Formula; Space group; System; Theory; Remark; Result
TaN; P-62m, No. 189; O in an interstitial position, under 1 bar each of H2O and H2, if no compound forms; r2SCAN+rVV10 on rescaled r2SCAN geometries; "not checked against measurements; beyond the dilute limit, so only a formal value"; "log10 of the oxygen solubility (atoms per host atom) at 100 °C -0.6; log10 of the oxygen solubility (atoms per host atom) at 400 °C -1.6; log10 of the oxygen solubility (atoms per host atom) at 800 °C -1.9"
otherwise H-covered Ge(001)-2×1, with one Sn atom as the first atom's partner in its dimer; -; reaction Cl* + H* → HCl(g) (recombinative desorption) at neighbouring atoms of two dimers in one row (Ge-Cl and Ge-H), 2.56 nm² cell; r2SCAN+rVV10; "this method missed its lab check on barriers; no saddle was found"; activation energy barrier (Ea) 2.29 eV
alpha-Fe; -; monovacancy, in the lowest form on its migration path; PBEsol; the same calculation in RPBE missed its lab check; trace of the relaxation volume tensor -4.3 Å3
isolated neutral S–Hf atom pair; -; lowest electronic state found, spin-unrestricted; scalar-relativistic r2SCAN; -; "total spin squared ⟨S²⟩ at an interatomic distance of 1.2 Å 6.01; total spin squared ⟨S²⟩ at an interatomic distance of 1.3 Å 2.34; total spin squared ⟨S²⟩ at an interatomic distance of 1.4 Å 0.58; total spin squared ⟨S²⟩ at an interatomic distance of 1.5 Å 0.49; total spin squared ⟨S²⟩ at an interatomic distance of 1.6 Å 0.46; total spin squared ⟨S²⟩ at an interatomic distance of 1.8 Å 0.48"
bare Mo(110); -; C atom (bonded to H, O and C, and to 2 Mo of the surface) of intact adsorbed MeCHO, coverage 0.89 per nm²; RPBE ΔSCF on r2SCAN+rVV10 geometries; not checked against measurements; core-level C 1s binding-energy shift (relative to C bonded to H, O and C in gaseous MeCHO, after adding the adsorbate-free surface's work function) -3.93 eV
isolated Mo atom adsorbed on Rh(111) covered by two pseudomorphic Cu overlayers; -; -; PBEsol; "the adatom is metastable, as it's lower once it enters or rearranges the surface; functionals disagree on its spin; the added element's arrangement is assumed"; "shortest distance to an Cu atom at the most stable adsorption site 2.36 Å; zad − z_top(clean) at the lowest-energy site 1.10 Å; Bader charge at the preferred adsorption site 0.43 e; abs(μ_spin) on the adatom (Hirshfeld, lowest site) 2.33 Bohr magnetons"
*Nb(CH3)3Cl → *Nb(CH3)3 + *Cl on NbSi2(10-12) (Si-terminated); -; -; optB88-vdW//rev-vdW-DF2; "the same calculation in rev-vdW-DF2 missed its lab check; the barrier may be far too high, as the path may not begin at the reactant's lowest pose"; activation barrier relative to the adsorbed reactant 0.28 eV
slab model of the orthorhombic Pca21 HfO2 (001) surface (free-standing, 3 cation layers); -; polar axis c, 1×2 cell, with 1 × (O²⁻ added on the positive face and O²⁻ taken off on the negative face) per 52 Å² cell; r2SCAN+rVV10; "not checked against measurements; it may have no barrier to the lower form; only metastable; the k-mesh can miss a band edge"; "bulk-based EA of the positively polarized surface 3.64 eV; electron affinity E_vac − EC (bulk EC, surface with negative bound polarization charge) 2.87 eV"
a-InGaZnO (In:Ga:Zn = 2:3:1); -; "H atom (neighbours Ga at 1.60 Å (which has 3 O), In at 1.89 Å (5 O); nearest O at 2.53 and 2.63 Å) at an O vacancy holding one H (charge +1; as H on metal; the missing O was bonded to 2 In and 1 Ga; nearest metals Ga at 1.7 Å, In at 2.1 Å, In at 3.3 Å, In at 3.5 Å and Ga at 3.6 Å)"; r²SCAN; "such values missed their lab check, which had only other elements; a learned potential made the glass"; "²H quadrupole coupling constant C_Q 0.095 MHz; η (EFG) 0.15"
solid Ni(tmeda)(acac)2; -; molecular crystal, space group Pc, 2 formula units per primitive cell; rev-vdW-DF2; "this method missed its lab check on differences between like compounds; this functional's sublimation energies depend on the pseudopotentials"; "static energy of sublimation ΔE_sub, phonons and molecular vibrations excluded 121.3 kJ mol⁻¹; subl. enthalpy (298 K, ΔE_static − 2RT approximation) 116.4 kJ mol⁻¹; E(unrelaxed isolated molecule) − E(crystal per molecule) 129.1 kJ mol⁻¹; monomer relaxation energy E(optimized) − E(crystal geometry) -7.7 kJ mol⁻¹"
gas-phase reaction Mo(iPr)Cl5 → MoCl5 + iPr; -; -; a collision-limit estimate on CCSD(T)//PBE0-D3(BJ); not checked against measurements; "log₁₀ of the upper-bound high-pressure-limit rate coefficient in s⁻¹ at 200 °C 11.3; log₁₀ of the upper-bound high-pressure-limit rate coefficient in s⁻¹ at 300 °C 12.8"
a-InGaZnO (In:Ga:Zn = 2:2:1); -; "O atom (bonded to 1 In, 1 Ga and 1 Zn; 1.74 Å from the defect) at interstitial H (charge -1; as a hydroxyl; nearest metals Zn at 2.5 Å, Ga at 2.5 Å, In at 2.8 Å, Zn at 2.8 Å and In at 3.0 Å)"; r²SCAN; "such values missed their lab check; a learned potential made the glass; metals trap two of the electrons, and in HSE06 such forms are almost never as stable as charge +1"; "electric quadrupole coupling constant C_Q of the O-17 nucleus -3.06 MHz; η (EFG) 0.70"
the gas-phase ligand exchange SiH3N(CH3)2 + Al(C2H5)3 → SiH2(CH2CH3)(N(CH3)2) + AlH(C2H5)2; -; -; CCSD(T)//ωB97X-D3(BJ); not checked against measurements; heat of reaction ΔH at 298 K -10.2 kJ mol⁻¹
gas-phase reaction ZnMe(NHiPr) → ZnMe + NHiPr; -; -; a collision-limit estimate on CCSD(T)//PBE0-D3(BJ); not checked against measurements; "log₁₀ of the upper-bound high-pressure-limit rate coefficient in s⁻¹ at 200 °C -20.0; log₁₀ of the upper-bound high-pressure-limit rate coefficient in s⁻¹ at 300 °C -13.3; log₁₀ of the upper-bound high-pressure-limit rate coefficient in s⁻¹ at 400 °C -8.6"
fluorinated (001)-oriented m-ZrO2 slab with 7.5 bridge-bonded F atoms per nm²; -; "surface F atom (bonded to 2 Zr; 0.6 Å below the surface's top heavy atom; one of 4 alike)"; PBEsol ΔSCF on r2SCAN+rVV10 geometries; its lab check passed, but had no case like this; vacuum-referenced F 1s core-level binding energy calibrated against one experimental peak 691.03 eV
O vacancy near the interface of amorphous SiO2 on monolayer MoS2; -; 2.7 Å into the amorphous SiO2 from interface 1, at a site bonded to 2 Si; HSE06+D3(BJ); "one site in one model; a metastable level; not converged with the cell's size; this method missed its lab check"; "(+2/+1) charge transition level above the VBM of monolayer MoS2 0.47 eV; transition level below conduction band of monolayer MoS2 (+2/+1) 1.65 eV; thermodynamic charge-state transition energy (+2/+1) measured from the valence band top of amorphous SiO2 3.19 eV; trap depth below the conduction band of amorphous SiO2, +2/+1 transition 4.29 eV"
adsorbed (CH3)3Ga on a bare GaN(10-10) surface; -; coverage 1.01 per nm², intact; rev-vdW-DF2//r2SCAN+rVV10; "not checked against measurements; at best metastable, as a reacted form is lower in r2SCAN+rVV10"; adsorption energy, defined as E(adsorbate/surface) − E(surface) − E(free adsorbate) -1.36 eV
isolated Li atom on substrate-free 1H-WS2 single layer with two side-by-side through-thickness S divacancies; -; -; rev-vdW-DF2 on r2SCAN+rVV10 geometries; "not checked against measurements; the top is a crossing of two electronic states"; energy barrier for passing through the monolayer from the landing site 3.25 eV
interstitial H in amorphous In-Ga-Zn oxide (In:Ga:Zn = 1:4:1); -; Fermi level at the conduction band minimum, against ½H2; HISS; "a learned potential made the glass; not checked against measurements"; "SD of E_form over sites (charge state +1) 0.31 eV; formation energy standard deviation across sites (charge -1, -1 state restricted to the hydride) 0.48 eV"
methylated amorphous SiO2 with 2.8 Si-CH3/nm² and 1.4 OH/nm² (model of SiOCH); -; (tert-butyl)phosphine adsorbed, 1.45 nm² cell; transition-state theory on ωB97M-V//r2SCAN+rVV10; "not checked against measurements; one patch of a glass that a learned potential made; the slab may have a lower form"; "Arrhenius activation energy for molecular desorption (250 °C) 0.56 eV; lg(k_des/s⁻¹), molecular desorption, T = 150 °C 10.0; lg(k_des/s⁻¹), molecular desorption, T = 250 °C 11.3; lg(k_des/s⁻¹), molecular desorption, T = 350 °C 12.1; lg(k_des/s⁻¹), molecular desorption, T = 450 °C 12.7"
ZrO2 (polar orthorhombic Pca2₁) doped with Ba on 3.12% of the cation sublattice and charge-balanced by vacancies on 1.56% of O sites; -; (001) film at -2% biaxial strain, one quasi-random Zr31BaO63 cell, single domain, axis 1 the long one and 3 along the polarization as counted from fluorite; r²SCAN; not checked against measurements; "stiffness matrix element C44 87 GPa; stiffness matrix element C55 89 GPa; stiffness matrix element C66 127 GPa"
Pd5CdSe; P4/mmm, No. 123; r2SCAN structure; r²SCAN; -; "ballistic-limit conductance per cross-sectional area, current crossing the (001) plane 0.291 ×10¹⁵ S/m²; ballistic-limit conductance per cross-sectional area, current crossing the (100) plane 0.297 ×10¹⁵ S/m²; ballistic-limit conductance per cross-sectional area, current crossing the (110) plane 0.304 ×10¹⁵ S/m²; ballistic-limit conductance per cross-sectional area, current crossing the (101) plane 0.314 ×10¹⁵ S/m²; ballistic-limit conductance per cross-sectional area, current crossing the (111) plane 0.308 ×10¹⁵ S/m²"
gaseous LaOCl; -; name: chlorooxolanthanum; ωB97M-V//ωB97X-D3(BJ); -; "O 2p character of the orbital vacated on vertical ionization 72 %; La 5d character of the orbital vacated on vertical ionization 7 %; Cl 3p character of the orbital vacated on vertical ionization 7 %; La 5p character of the orbital vacated on vertical ionization 4 %; portion of the vertically ionised orbital falling outside the shells occupied in the free atoms 8 %; r_rms of the orbital vacated on vertical ionisation 1.6 Å"
Si-Si bond cleavage in SiH2(OH)-SiF3 (a cluster model of silicon) by OH⁻ in aqueous solution; -; 3 further explicit waters, etchant at 1 mol/L, associative path; B3LYP-D4/C-PCM; this method missed its lab check; Gibbs free energy increase at 25 °C between the two points that define the ωB97M-V barrier 62.9 kJ mol⁻¹
gas-phase dissociative ionization e⁻ + BH2(NMe3) → BH(NMe3) + H⁺ + 2 e⁻; -; -; ωB97M-V//ωB97X-D3(BJ); "not checked against measurements; a ground state's spin is unsure"; 0 K thermochemical threshold energy 17.51 eV
the reaction CNH2* → NH2* + C* on Al-terminated γ-TiAl(110); -; -; harmonic transition-state theory on rev-vdW-DF2; this method missed its lab check on barriers; "log10 k_fwd (s⁻¹) at 200 °C 6.6; log10 k_fwd (s⁻¹) at 300 °C 7.8; log10 k_fwd (s⁻¹) at 400 °C 8.6; log10 of the site-normalized backward rate constant in s⁻¹ at unit coverages, 300 °C 1.2"
amorphous InGaO_x (In/Ga = 1/2); -; "Ga atom (bonded to 4 O; to 5 O without the defect; 1.79 Å from the defect) at an O vacancy (charge +2; the missing O was bonded to 1 In and 2 Ga; nearest metals Ga at 1.8 Å, Ga at 2.2 Å, In at 2.7 Å, Ga at 3.5 Å and Ga at 3.5 Å)"; LAK on r2SCAN geometries; "such values missed their lab check; a learned potential made the glass; includes a lasting rearrangement of the glass"; ⁷¹Ga quadrupolar coupling constant C_Q 17.0 MHz
the gas-phase dissociative ionization e⁻ + Hf(MeCp) → Hf + MeCp⁺ + 2 e⁻; -; -; r2SCAN-D4//ωB97X-D3(BJ); "not checked against measurements; an atom's spin-orbit lowering may be too small; a ground state's spin is unsure"; 0 K thermochemical threshold energy 12.04 eV
tetragonal (P42/nmc) Hf0.5Zr0.5O2:Ba with Ba at a cation-site fraction of 6.25% and compensating V_O at an O-site fraction of 3.12%; -; clamped to the polar phase's (001) plane at +2% biaxial strain, in its own lowest orientation, one quasi-random Hf15Zr15Ba2O62 cell; r2SCAN+rVV10; the tetragonal cell is distorted, and is tetragonal only on average; "ECN of O 3.1; mean bond length at O sites 2.142 Å"
the reactant complex of the gas-phase ligand exchange Al(CH3)3 + AlI3 → Al(CH3)2I + Al(CH3)I2; -; singlet; PBE0-D3(BJ)//ωB97X-D3(BJ); not checked against measurements; enthalpy relative to the separated reactants at 298 K -47.9 kJ mol⁻¹
bare (110) face of NiAl; -; intact adsorbed EtOH, coverage 1.08 per nm²; r2SCAN on r2SCAN+rVV10 geometries; -; work function Φ of the adsorbate/substrate system 3.61 eV
gas-phase ion-pair formation e⁻ + SnMe2(NMe2) → SnMe(NMe2)⁺ + CH3⁻ + e⁻; -; -; ωB97M-V//ωB97X-D3(BJ); not checked against measurements; 0 K thermochemical threshold energy 8.68 eV